Calculated properties

Compound & Space group & Functional & Remark & net magnetization [μB/atom] \\
\hline
Al2 Ge1 Ni3 & #164 & r2SCAN meta-GGA & - & 0.00 \\
Ti6Pd16Si7 & Fm-3m & r2SCAN meta-GGA & - & 0.00 \\
C4 Cr1 Ti3 & #12 & r2SCAN meta-GGA & the magnetic order is undecided & 0.22 \\
Cu2NiSi & Cmce & r2SCAN meta-GGA & - & 0.00 \\
Bi2 O5 Sr2 & #62 & r2SCAN+rVV10 & - & 0.00 \\
Ag3 Cs9 I6 Sb2 & #166 & r2SCAN+rVV10 & - & 0.00 \\
C15 Laves phase BaPd2 & - & r2SCAN meta-GGA & - & 0.00 \\
Ag4HgGe2S7 & Cc & HSE06 hybrid DFT & - & 0.00 \\
Mo1 N6 Sc2 Zr3 & #12 & DFT (PBEsol) & - & 0.00 \\
Cr2 O12 Si1 Zr2 & #60 & r2SCAN meta-GGA & - & 0.00 \\
Al2 Cu3 Sr1 & #62 & r2SCAN meta-GGA & - & 0.00 \\
Ba4Sr4Ca4H5F19 & C2 & HSE06 hybrid DFT & - & 0.00 \\
Au4 Li15 & #220 & r2SCAN meta-GGA & - & 0.00 \\
Ca3 O6 Pt1 & #148 & r2SCAN meta-GGA & - & 0.20 \\
niobium dioxide & #141 & r2SCAN meta-GGA & - & 0.00 \\
Ga5 Ge1 O14 Rh3 & #146 & r2SCAN meta-GGA & - & 0.00 \\
InSiO3 & C2/c & r2SCAN meta-GGA & - & 0.00 \\
NaSr4Ir12B12 & F222 & r2SCAN meta-GGA & - & 0.00 \\
Al1 Hf1 O16 Ta5 & #3 & r2SCAN meta-GGA & - & 0.00 \\
Al6 F1 H1 Na8 O26 Si6 & #1 & r2SCAN meta-GGA & - & 0.00 \\
Cs1 O7 Ta2 Y1 & #26 & HSE06 hybrid DFT & - & 0.00 \\
B1 Ge19 Ir16 & #1 & r2SCAN meta-GGA & - & 0.00 \\
Ba1 Rb1 Se4 V1 & #62 & r2SCAN meta-GGA & - & 0.00 \\
H6 Mg1 S14 Sc8 Se2 & #5 & r2SCAN meta-GGA & - & 0.00 \\